Q: What does PBEsol give for F2LiRb (C2/c, #15) (+2.4% uniaxial strain along [100], other dimensions held)?
A: The strain-induced change in total energy is 1.671 meV per atom and the stress along the uniaxial loading direction (positive for tension) is 1.416 GPa.

Task: estimate the PET-OMat-S (machine-learned potential) result for MoNi4 (I4/m) (+1% biaxial strain in the (001) plane).
Answer: strain-induced change in total energy 1.682 meV per atom and average in-plane stress (tensile positive) 2.278 GPa

Task: estimate the PBE result for MgCdCo4O8 (F-43m) (-1.5% biaxial strain in the (110) plane).
Answer: strain-induced change in total energy 4.360 meV per atom and average in-plane stress (tensile positive) -4.362 GPa

Task: estimate the PBE+D3(BJ) result for TiZrS4 (P-3m1) (-1.2% biaxial strain in the (0001) plane).
Answer: strain-induced change in total energy 3.650 meV per atom and average in-plane stress (tensile positive) -2.101 GPa

Task: estimate the PET-OMat-S (machine-learned potential) result for HgSeTe2Zn2 (P3m1, #156) (-3.6% biaxial strain in the (0001) plane).
Answer: strain-induced change in total energy 18.47 meV per atom and average in-plane stress (tensile positive) -2.865 GPa

Q: What does Tersoff (force field) give for hexagonal-diamond Ge (P63/mmc) (+1.6% uniaxial strain along [11-20])?
A: The strain-induced change in total energy is 2.630 meV per atom and the stress along the uniaxial loading direction (positive for tension) is 2.296 GPa.

Task: estimate the PET-OMat-S (machine-learned potential) result for B4CeCo6Y (P6/mmm, #191) (-1.5% biaxial strain in the (0001) plane).
Answer: strain-induced change in total energy 4.707 meV per atom and average in-plane stress (tensile positive) -4.796 GPa

Q: What does Stillinger-Weber (force field) give for a sheet of WTe2 (+1.5% uniaxial strain along a shortest lattice vector)?
A: The strain-induced change in total energy is 2.123 meV per atom and the uniaxial stress (tension positive) is 1.221 N/m.

Q: What does GFN1-xTB (tight binding) give for S3SeW2 (P3m1, #156) (+2.4% biaxial strain in the (0001) plane)?
A: The strain-induced change in total energy is 13.68 meV per atom and the average in-plane stress (tensile positive) is 5.043 GPa.

Q: What does PBE give for Si3Sn (Pmma, #51) (+1.5% uniaxial strain along [010]) (remark: doubtful)?
A: The strain-induced change in total energy is 1.698 meV per atom.

Task: estimate the CHGNet 0.3.0 (machine-learned potential) result for As2Nb (C2/m, #12) (+1.5% shear strain between [010] and [100]).
Answer: strain-induced change in total energy 0.263 meV per atom and shear stress 0.301 GPa

Q: What does PET-OMAD-S+D3(BJ) (machine-learned potential) give for I4SSb4Se3 (Pm, #6) (+1% uniaxial strain along [100])?
A: The strain-induced change in total energy is 0.302 meV per atom and the stress along the uniaxial loading direction (positive for tension) is 0.345 GPa.